First-principles data

Crystal  Symmetry  Case  Theory  Remark  Result
gas-phase reaction MoO2Br2 + Si(OH)(OSiH3)3 → MoO2(OSi(OSiH3)3)Br + HBr  -  second reactant: a molecular model of a lone silanol; surface modeled: silica  transition-state theory with Eckart tunneling on PW6B95-D3(BJ)//ωB97X-D3(BJ)  not checked against measurements  log10 of the rate constant in cm³ molecule⁻¹ s⁻¹ (100 °C, high-pressure limit) -21.4; log10 of the rate constant in cm³ molecule⁻¹ s⁻¹ (200 °C, high-pressure limit) -20.6; log10 of the rate constant in cm³ molecule⁻¹ s⁻¹ (300 °C, high-pressure limit) -20.0; log10 of the rate constant in cm³ molecule⁻¹ s⁻¹ (400 °C, high-pressure limit) -19.5
sigma-5 (210)[001] symmetric tilt grain boundary in fcc Rh with Ti impurity  -  solute coverage of one atom per 0.81 nm²  DFT (PBEsol)  the same calculation in r2SCAN missed its lab check  segregation energy from a substitutional site in bulk Rh (negative if bound) (most stable site) -0.08 eV
quartz (SiO2)  P3221, no. 154  interstitial iron atom, total magnetic moment 3 μB for q = -1 and 2 μB for q = -2, metastable configuration at q = -1  r2SCAN meta-GGA  such barriers missed their lab check, and real ones can be far lower  classical capture barrier from the configuration-coordinate curves (electron capture at charge -1) 0.01 eV; Marcus capture barrier (electron capture at charge -1) 0.01 eV
monoclinic HfO2  P21/c  interstitial Ti, in the lowest form on its migration path  DFT (PBEsol)  a rival form or path lies close; not checked against measurements  lowest principal value of the elastic dipole (positive if it expands the crystal) (charge +4, Fermi level at the valence band top) 2.5 eV; middle principal value of the elastic dipole (positive if it expands the crystal) (charge +4, Fermi level at the valence band top) 13.7 eV; highest principal value of the elastic dipole (positive if it expands the crystal) (charge +4, Fermi level at the valence band top) 27.4 eV
the reaction C2H4* → 2 CH2* on W(110)  -  -  r2SCAN+rVV10//rev-vdW-DF2  not checked against measurements  reaction energy (each species adsorbed separately) -0.46 eV
anatase polymorph of TiO2 with substitution of 1 Ti by La and 1 O by Cl in every 8 formula units  -  configuration: lowest energy found, stress: zero, space group: Cm, axes: ideal anatase with a ≤ b  DFT (PBEsol)  the same calculation in PBEsol on the r2SCAN+rVV10 structure missed its lab check; the anatase cell is partly reconstructed; its symmetry isn't settled  optical permittivity along a 5.99; optical permittivity along b 5.40; optical permittivity along c 5.50
Co interstitial in a-CaMgSi2O6  -  εF = Eg/2, referenced to the VBM  r2SCAN meta-GGA  not checked against measurements; a learned potential made the glass  most stable charge state 2 e
AlMe3 adsorbed on bare Ge(100), with buckled dimers (p(2×2))  -  coverage 0.78 per nm², reacted: split into AlC2H6 (on Ge) and CH3 (on Ge), 1 Al-C bond opened  rev-vdW-DF2//r2SCAN+rVV10  the same calculation in r2SCAN+rVV10 missed its lab check; counts from the monomer, though the vapour can be largely dimers; other products may be lower  reactive adsorption energy from the gas (negative if exothermic) -1.55 eV
bilayer of α-In2Se3 (fourfold side up) on α-In2Se3 (fourfold side down) in AbBcA AcBbA stacking  -  stacking listed bottom to top, anions in uppercase  r2SCAN+rVV10  not checked against measurements; a layer's own planes slip at some shifts, so it may keep its form only by symmetry  energy relative to AbBcA BaCcB stacking 99.90 meV per unit cell; interlayer spacing between the facing atomic planes 3.888 Å
I-covered NiAl(110) at a coverage of 4.3 I atoms/nm², starting from the clean surface  -  A = 0.92 nm² per surface cell  r2SCAN+rVV10  -  number of broken back bonds in the cell 0.0
amorphous InGaZnO4  -  O atom (bonded to 2 Ga and 1 Zn; 3.92 Å from the defect) at interstitial H (charge +1; as a hydroxyl; nearest metals Ga at 2.3 Å, Zn at 2.5 Å, Zn at 2.5 Å, In at 2.6 Å and Zn at 2.7 Å)  HSE06 on r2SCAN geometries  such values missed their lab check; a learned potential made the glass  quadrupole coupling C_Q of ¹⁷O 6.12 MHz
bare Si(100), with buckled dimers (p(2×2))  -  surface Si atom (bonded to 3 Si, and to C of the adsorbate; 0.3 Å below the adsorbate-free surface's top heavy atom; one of 2 alike) beside intact adsorbed aniline, coverage 0.85 per nm²  HSE06 ΔSCF on r2SCAN+rVV10 geometries  -  core-level Si 2p3/2 binding energy (from the vacuum level of the adsorbate-free surface, calibrated to one measured line) 104.49 eV; core-level Si 2p3/2 binding-energy shift (relative to the substrate's own line) 0.19 eV